[DFT (PBEsol)] V2TiO5 (space group Cmcm), (0 0 1) surface plane, 14.6 Å thick: surface energy = 1.18 J/m²
[HSE06 hybrid DFT] wurtz-kesterite Ag2FeSiS4, In atom occupying a Si lattice site, 1 out of 4: substitution energy = 1.33 eV
[SCAN+rVV10] Ca2TiO4 (space group Fddd), neutral antisite Ti on the Ca sublattice, 28-atom supercell, referenced to the pure elements (remark: doubtful: it includes the strain energy of another functional's geometry): formation energy = 2.73 eV
[r2SCAN meta-GGA] PdHg (space group P2_13), (1 1 0) surface plane, 11.0 Å thick: surface energy = 0.83 J/m²
[r2SCAN meta-GGA] stibnite Sb2S3, Cr atom occupying a Sb lattice site (3-fold site), 1 out of 16: net spin moment of the cell = 3 μB, largest spin moment on one atom = 2.862 μB
[r2SCAN meta-GGA] CsCl-type MnPd, Ti atom occupying a Mn lattice site, 1 out of 16 (remark: not the ground state): lattice constant a = 3.116 Å, mean distance from the doped site to its 8 nearest neighbours = 2.666 Å, change in volume per atom = 0.427 %
[HSE06+D3(BJ)] Bi2In2Sb2Te9 (space group C2/m), free-standing 2D crystal, 1-layer slab: theoretical smallest direct gap = 1.036 eV
[DFT (PBEsol)] Pt2Pd2Sn, (100)-cut slab, approximately 9 Å in thickness, {100}-oriented in the parent tetragonal frame, copper in place of the outermost palladium: mean distance to the nearest neighbour = 2.638 Å, height between the outermost atoms = 8.026 Å, distance from a replaced site to the nearest atom of the rest of the film = 2.495 Å